a half-Heusler LiCdAs(110) slab (space group F-43m) (11.2 Å film) was studied in DFT-HSE06, where its electron affinity equals 3.57 eV.
CdHgSTe (space group R3m) was studied in PET-OMAD-S (machine-learned potential), where its volume equals 29.6 Å³/atom.
Within revTPSS, LaZn3Pb2 (space group P6/mmm) (remark: doubtful) is found to have a density of states within about 0.4 eV of the Fermi level of 0.515 states/eV per atom.
D022 titanium trialuminide was studied in AM05, where its computed band gap equals 0.00 eV. Measurements on TiAl3 (phase not stated) find a band gap of 0 eV (metallic, no gap).